Calculated properties

| Formula | Symmetry | Theory | Remark | Result | experiment |
|---|---|---|---|---|---|
| CdAgPS4 | I-4 | r2SCAN+rVV10 | - | effective hole mass m_h* along the direction of largest mass 1.151 m_0; splitting between the top two valence bands at the VBM 0.31 eV | - |
| cubic Sn2K2O3 | - | r2SCAN+rVV10 | - | effective hole mass m_h* along the direction of largest mass 0.25 m_0; splitting between the top two valence bands at the VBM 2.31 eV; minimum energy separation to the next conduction band for states near the CBM 0.00 eV; minimum splitting between the top two valence bands near the VBM 2.16 eV; averaged effective mass of the heavier carrier type (electron or hole) 0.91 m_0 | - |
| AuYS2 | P-42_1m | DFT-r2SCAN | - | effective hole mass m_h* along the direction of largest mass 0.96 m_0; splitting between the top two valence bands at the VBM 0.35 eV; minimum energy separation to the next conduction band for states near the CBM 1.16 eV; minimum splitting between the top two valence bands near the VBM 0.00 eV | - |
| magnesium cyanamide | R-3m | DFT-r2SCAN | - | effective hole mass m_h* along the direction of largest mass 1.691 m_0; splitting between the top two valence bands at the VBM 0.00 eV | - |
| Zr2HfI2Br4 | Cm | DFT-r2SCAN | - | effective hole mass m_h* along the direction of largest mass 18.2 m_0; splitting between the top two valence bands at the VBM 0.03 eV; minimum energy separation to the next conduction band for states near the CBM 0.09 eV; minimum splitting between the top two valence bands near the VBM 0.00 eV; average effective mass of the heavier carrier (r2SCAN) 0.68 m_0; r2SCAN contrast between electron and hole directions 17.2 | - |
| distorted infinite-layer FeCaO2 | - | DFT-r2SCAN | - | effective hole mass m_h* along the direction of largest mass 7.12 m_0; splitting between the top two valence bands at the VBM 0.00 eV; minimum energy separation to the next conduction band for states near the CBM 0.67 eV; minimum splitting between the top two valence bands near the VBM 0.00 eV | - |
| Cu3TeI | Pmm2 | r2SCAN+rVV10 | - | effective hole mass m_h* along the direction of largest mass 5.91 m_0; splitting between the top two valence bands at the VBM 0.09 eV; minimum energy separation to the next conduction band for states near the CBM 2.01 eV; minimum splitting between the top two valence bands near the VBM 0.07 eV; averaged effective mass of the heavier carrier type (electron or hole) 0.55 m_0 | - |
| Hg7As6O18 | R32 | DFT-r2SCAN | - | effective hole mass m_h* along the direction of largest mass 34.41 m_0; splitting between the top two valence bands at the VBM 1.67 eV; minimum energy separation to the next conduction band for states near the CBM 1.84 eV; minimum splitting between the top two valence bands near the VBM 1.45 eV; energy separation between the CBM and the opposite-spin conduction band edge 0.00 eV; energy separation between the VBM and the opposite-spin valence band edge 0.00 eV | - |
| ScSI | Pmmn | DFT-r2SCAN | - | effective hole mass m_h* along the direction of largest mass 1.22 m_0; hole DOS mass 0.61 m_0; splitting between the top two valence bands at the VBM 0.37 eV; minimum splitting between the top two valence bands near the VBM 0.30 eV | - |
| cadmium silicon arsenide | Pna2_1 | r2SCAN+rVV10 | - | effective hole mass m_h* along the direction of largest mass 1.28 m_0; splitting between the top two valence bands at the VBM 0.22 eV; minimum energy separation to the next conduction band for states near the CBM 0.23 eV; minimum splitting between the top two valence bands near the VBM 0.13 eV; energy separation between the CBM and the opposite-spin conduction band edge 0.00 eV; energy separation between the VBM and the opposite-spin valence band edge 0.00 eV | - |
| sodium iron arsenide | P4/nmm | DFT-r2SCAN | - | effective hole mass m_h* along the direction of largest mass 13.14 m_0; splitting between the top two valence bands at the VBM 0.83 eV; minimum energy separation to the next conduction band for states near the CBM 0.07 eV; minimum splitting between the top two valence bands near the VBM 0.65 eV | - |
| SnBaK2Te4 | I-42m | r2SCAN+rVV10 | - | effective hole mass m_h* along the direction of largest mass 4.12 m_0; splitting between the top two valence bands at the VBM 0.25 eV; minimum energy separation to the next conduction band for states near the CBM 1.57 eV; minimum splitting between the top two valence bands near the VBM 0.17 eV; energy separation between the CBM and the opposite-spin conduction band edge 0.00 eV; energy separation between the VBM and the opposite-spin valence band edge 0.00 eV | - |
| chalcopyrite lithium indium telluride | I-42d | r2SCAN+rVV10 | - | effective hole mass m_h* along the direction of largest mass 0.74 m_0; splitting between the top two valence bands at the VBM 0.09 eV; minimum energy separation to the next conduction band for states near the CBM 0.58 eV; minimum splitting between the top two valence bands near the VBM 0.02 eV; energy separation between the CBM and the opposite-spin conduction band edge 0.00 eV; energy separation between the VBM and the opposite-spin valence band edge 0.00 eV | - |
| ordered AgBr0.25Cl0.75 | Pm-3m | DFT-r2SCAN | - | effective hole mass m_h* along the direction of largest mass 0.778 m_0; splitting between the top two valence bands at the VBM 0.00 eV; max(m_e*, m_h*) over all directions 0.78 m_0; larger of the electron and hole density-of-states effective masses 1.72 m_0 | - |
| sodium peroxide | P-62m | DFT-r2SCAN | - | effective hole mass m_h* along the direction of largest mass 5.17 m_0; splitting between the top two valence bands at the VBM 0.00 eV; minimum energy separation to the next conduction band for states near the CBM 0.57 eV; minimum splitting between the top two valence bands near the VBM 0.00 eV; energy separation between the CBM and the opposite-spin conduction band edge 0.00 eV; energy separation between the VBM and the opposite-spin valence band edge 0.00 eV | - |
| YCsTe2 | R-3m | r2SCAN+rVV10 | - | effective hole mass m_h* along the direction of largest mass 30.17 m_0; hole DOS mass 1.35 m_0; splitting between the top two valence bands at the VBM 0.00 eV; minimum splitting between the top two valence bands near the VBM 0.00 eV | - |
| Bi4RuI2 | I4/m | r2SCAN+rVV10 | or more | effective hole mass m_h* along the direction of largest mass 50 m_0 | - |
| chalcopyrite zinc silicon phosphide | I-42d | DFT-r2SCAN | - | effective hole mass m_h* along the direction of largest mass 0.49 m_0; splitting between the top two valence bands at the VBM 0.13 eV; minimum energy separation to the next conduction band for states near the CBM 0.24 eV; minimum splitting between the top two valence bands near the VBM 0.06 eV; energy separation between the CBM and the opposite-spin conduction band edge 0.00 eV; energy separation between the VBM and the opposite-spin valence band edge 0.00 eV | hole mass = 0.4 m_e (300 K, Hall effect) |
| PdMnLa2O6 | R-3 | DFT-r2SCAN | - | effective hole mass m_h* along the direction of largest mass 1.00 m_0; splitting between the top two valence bands at the VBM 0.13 eV; minimum energy separation to the next conduction band for states near the CBM 0.00 eV; minimum splitting between the top two valence bands near the VBM 0.06 eV | - |
| Bi12SnO20 | I23 | DFT-r2SCAN | - | effective hole mass m_h* along the direction of largest mass 1.35 m_0; splitting between the top two valence bands at the VBM 0.00 eV; minimum energy separation to the next conduction band for states near the CBM 0.00 eV; minimum splitting between the top two valence bands near the VBM 0.00 eV; energy separation between the CBM and the opposite-spin conduction band edge 0.00 eV; energy separation between the VBM and the opposite-spin valence band edge 0.00 eV | - |
| MoZrY2O8 | P4/nbm | a calculation of effective masses (r2SCAN on HSE06's structure, without spin-orbit coupling) | or more | effective hole mass m_h* along the direction of largest mass 50 m_0 | - |
| Ga3Te4Cl | Cm | r2SCAN+rVV10 | - | effective hole mass m_h* along the direction of largest mass 4.78 m_0; splitting between the top two valence bands at the VBM 1.57 eV; minimum energy separation to the next conduction band for states near the CBM 0.50 eV; minimum splitting between the top two valence bands near the VBM 1.19 eV; energy separation between the CBM and the opposite-spin conduction band edge 0.00 eV; energy separation between the VBM and the opposite-spin valence band edge 0.00 eV | - |
| Y2CaTe2Br4 | C2/m | r2SCAN+rVV10 | - | effective hole mass m_h* along the direction of largest mass 19.59 m_0; splitting between the top two valence bands at the VBM 0.49 eV; minimum energy separation to the next conduction band for states near the CBM 0.25 eV; minimum splitting between the top two valence bands near the VBM 0.25 eV; in-plane m*_h,min 0.28 m_0; in-plane m*_h,max/m*_h,min 8.9 | - |
| cubic SrTiO3 | Pm-3m | DFT-r2SCAN | - | effective hole mass m_h* along the direction of largest mass 1.84 m_0; splitting between the top two valence bands at the VBM 0.00 eV; minimum energy separation to the next conduction band for states near the CBM 0.00 eV; minimum splitting between the top two valence bands near the VBM 0.00 eV | - |